{"formula": "LaRhSi2", "sg": "P21/m", "xc": "r²SCAN", "unit-cell edge length a [Å]": 4.520, "lattice constant b [Å]": 4.128, "c-axis lattice parameter [Å]": 8.374}
{"formula": "Sc2MnRh3(100) surface", "sg": "Cmmm", "case": "6.5 Å thick layer", "xc": "HSEsol", "computed band gap E_g [eV]": 0.00}
{"formula": "Ru3Pt2Ag", "sg": "Cm", "xc": "PBEsol", "remark": "without LO-TO splitting", "ω_max(Γ) [cm⁻¹]": 235}
{"formula": "CaMgF4(001) surface", "sg": "C2/c", "case": "7.8 Å thick layer", "xc": "r²SCAN", "surface energy per unit area [J m⁻²]": 0.73}
{"formula": "ordered In0.5Ga0.5P", "sg": "Cmmm", "xc": "GFN1-xTB (tight binding)", "volume per atom [Å³/atom]": 25.4}
{"formula": "SrRh2Sn2", "sg": "P4/nmm", "xc": "PET-OMAD-S (machine-learned potential)", "bulk modulus K [GPa]": 99}
{"formula": "Au3Sn2Ge2(001) surface", "sg": "C2/m", "case": "6.2 Å thick layer", "xc": "HSE06", "work function Φ [eV]": 4.17}
{"formula": "ordered Cd0.5Mg0.125Hg0.125Zn0.25Te", "sg": "Imm2", "xc": "MN12-SX", "computed band gap E_g [eV]": 1.43}
{"formula": "BiSbO3", "sg": "P21", "xc": "r²SCAN", "computed band gap E_g [eV]": 2.45}
{"formula": "Mg2ZrFeRh4", "sg": "P4/mmm", "case": "Cu(Mg) (site 1 of 2), substituted fraction x = 1/8", "xc": "r²SCAN", "unit-cell edge length a [Å]": 4.384, "c-axis lattice parameter [Å]": 6.184, "average distance from the dopant site to its 8 nearest neighbors [Å]": 2.626, "per-atom volume change ΔV/V_0 [%]": -0.771}
{"formula": "LaY5Sb3As3", "sg": "Cm", "xc": "PET-OMAD-S (machine-learned potential)", "speed of sound (shear waves, polycrystal) [km s⁻¹]": 2.461, "Debye temperature from elastic constants [K]": 271.5}
{"formula": "YCo2P2", "sg": "P4/nmm", "case": "Zn substituting for Co (4-fold site), 1 in 16", "xc": "HSE06", "remark": "doubtful: the cells may be in different spin or electronic states, so their differences needn't come from the stated change", "D(E) averaged from about 0.4 eV below to about 0.4 eV above E_F [states/eV per atom]": 0.211, "electron spin polarization in an energy window around E_F [%]": 2.42, "net spin magnetisation per cell [μB]": 10.17, "largest atomic spin magnetic moment [μB]": 1.629}
{"formula": "PdPtGe", "sg": "P63mc", "case": "Al substituting for Ge, 1 in 12", "xc": "r²SCAN", "D(E) averaged from about 0.4 eV below to about 0.4 eV above E_F [states/eV per atom]": 0.322}
{"formula": "SnSi4", "sg": "I-4m2", "case": "neutral Sn vacancy, 30-atom cell", "xc": "GAM", "computed occupied-unoccupied gap [eV]": 0.000}
{"formula": "Sc4Pb3Ge5", "sg": "Cm", "xc": "r²SCAN", "enthalpy of formation [eV per atom]": -0.38}
{"formula": "Au5Ag4Ge(101) surface", "sg": "P4/mmm", "case": "11.4 Å thick layer", "xc": "MS-B86bl", "D(E) averaged from about 0.2 eV below to about 0.2 eV above E_F [states/eV per atom]": 0.319}